Simulation summary

Task: estimate the B3LYP-D4/C-PCM result for the first transition state in the aqueous oxidation of the Si-Si bond of SiF3-SiH3 (a cluster model of silicon) by H2O2 with HF (3 further explicit waters, etchant at 1 mol/L, its parts already together, multistep oxidation; at this point: Si-O forms and 2 H transfers).
Answer: Si-Si distance (bond to the leaving group) 2.342 Å, magnitude of the imaginary frequency 395 cm-1, Si-O distance (forming bond) 1.934 Å and angle between the forming bond and the bond to the leaving group 91 degrees

Q: What does B3LYP-D4/C-PCM give for the second transition state in the aqueous cleavage of the Si-Si bond of SiH(OH)-Si on an edge of a ten-atom cage cut from silicon and capped with H, as on a (100) face (a cluster model of silicon) by HF2⁻ with NH4⁺ (3 further explicit waters, etchant at 1 mol/L, its parts already together, associative path; at this point: Si-Si breaks)?
A: The Si-Si distance (bond to the leaving group) is 3.615 Å and the magnitude of the imaginary frequency is 49 cm-1.

Task: estimate the B3LYP-D4/C-PCM result for the first intermediate in the aqueous cleavage of the Si-Si bond of Si(OH)3-Si(SiH3)(GeH3)2 (a cluster model of SiGe) by HF (3 further explicit waters, etchant at 1 mol/L, associative path; at this point: adduct).
Answer: Si-Si distance (bond to the leaving group) 2.358 Å, Si-F distance (new bond) 1.757 Å and angle between the new bond and the bond to the leaving group 90 degrees

Q: What does B3LYP-D4/C-PCM give for the second transition state in the aqueous cleavage of the Si-Si bond of Si(OH)3-Si(GeH3)3 (a cluster model of SiGe) by HF (3 further explicit waters, etchant at 1 mol/L, associative path; at this point: Si-Si breaks)?
A: The Si-Si distance (bond to the leaving group) is 3.151 Å and the magnitude of the imaginary frequency is 44 cm-1.

Task: estimate the B3LYP-D4/C-PCM result for the second intermediate in the aqueous cleavage of the Si-Si bond of SiH2-Si on an edge of a ten-atom cage cut from silicon and capped with H, as on a (100) face (a cluster model of silicon) by HF2⁻ with NH4⁺ (3 further explicit waters, etchant at 1 mol/L, its parts already together, associative path; at this point: with the bond broken and a new group on the center).
Answer: Si-Si distance (bond to the leaving group) 6.359 Å, Si-F distance (new bond) 1.653 Å and angle between the new bond and the bond to the leaving group 107 degrees

Task: estimate the B3LYP-D4/C-PCM result for the intermediate in the aqueous cleavage of the Si-Si bond of SiF3-SiH2BH3⁻ (a cluster model of boron-doped silicon) by OH⁻ (3 further explicit waters, etchant at 1 mol/L, associative path; at this point: adduct) (remark: continuum solvation is poor at so high a charge).
Answer: Si-Si distance (bond to the leaving group) 2.348 Å, Si-O distance (new bond) 1.695 Å and angle between the new bond and the bond to the leaving group 123 degrees

Task: estimate the ωB97X-D3(BJ) result for the oxidative addition reaction RuH2(PF3)3 + Si2H6 → RuH2(SiH3)2(PF3)3 in the gas phase (remark: an atom bridges the metal and another atom in the product; the path may end in a higher isomer of the product).
Answer: Si-Si distance (broken bond, in the product) 4.67 Å, Si-Si Mayer bond order (broken bond, in the product) 0.00, Ru-Si distance (shorter new bond in the product) 2.43 Å, Ru-Si Mayer bond order (shorter new bond in the product) 0.83, Ru-Si distance (longer new bond in the product) 2.49 Å and Ru-Si Mayer bond order (longer new bond in the product) 0.61

Q: What does B3LYP-D4/C-PCM give for the intermediate in the aqueous cleavage of the Si-Si bond of SiH-Si at a corner of a ten-atom cage cut from silicon and capped with H, as on a (111) face (a cluster model of silicon) by F⁻ with NH4⁺ (3 further explicit waters, etchant at 1 mol/L, its parts already together, direct path with no adduct; at this point: with the bond broken and a new group on the center)?
A: The Si-Si distance (bond to the leaving group) is 3.637 Å, the Si-F distance (new bond) is 1.672 Å and the angle between the new bond and the bond to the leaving group is 170 degrees.